Calculated properties

compound & space group & theory & hole polaron coupling constant α & Fröhlich coupling constant α_e \\
\hline
rock-salt PbTe & - & r2SCAN meta-GGA & 0.43 & 0.47 \\
Ag2GeS3 & Cmc21 & r2SCAN meta-GGA & 0.95 & 0.41 \\
GeSiO4 & I-4 & r2SCAN meta-GGA & 7.8 & 1.9 \\
cubic ScN & - & r2SCAN meta-GGA & 0.60 & 0.50 \\
alpha-Al2O3 & R-3c & r2SCAN meta-GGA & 5.8 & 1.6 \\
Sr2MgSb2 & Cmc21 & r2SCAN meta-GGA & 0.98 & 0.79 \\
MgCdSi2As4 & I-4 & r2SCAN meta-GGA & 0.22 & 0.19 \\
HgCd3Te4 & P-4m2 & r2SCAN meta-GGA & 0.73 & 0.28 \\
wolframite-type GaTaO4 & - & r2SCAN meta-GGA & 3.6 & 2.2 \\
stannite Cu2ZnGeS4 & I-42m & r2SCAN meta-GGA & 0.46 & 0.23 \\
CoSbS & Pbca & r2SCAN meta-GGA & 0.13 & 0.14 \\
chalcopyrite BeSnP2 & - & r2SCAN meta-GGA & 0.19 & 0.21 \\
monoclinic ZnSiO3 pyroxene & - & r2SCAN meta-GGA & 5.4 & 2.0 \\
Mg2Si2As3P & C2 & r2SCAN meta-GGA & 0.25 & 0.25 \\
Al4SbAs3 & P-43m & r2SCAN meta-GGA & 0.24 & 0.15 \\
AlSiP & R3m & r2SCAN meta-GGA & 0.17 & 0.18 \\
hexagonal perovskite Ba5Ta4O15 & - & r2SCAN meta-GGA & 4.8 & 3.5 \\
Sr3Al4O9 & P-1 & r2SCAN meta-GGA & 12 & 2.6 \\
rhombohedral B4C & - & r2SCAN meta-GGA & 0.13 & 0.15 \\
Ga3AlN4 & P-43m & r2SCAN meta-GGA & 1.2 & 0.50 \\
calciotantite (CaTa4O11) & - & r2SCAN meta-GGA & 4.3 & 5.8 \\
CuAl5Se8 & C2 & r2SCAN meta-GGA & 1.3 & 0.49 \\
CaIn2O4 & Fd-3m & r2SCAN meta-GGA & 4.2 & 1.3 \\
cubic ZnSe & - & r2SCAN meta-GGA & 0.86 & 0.38 \\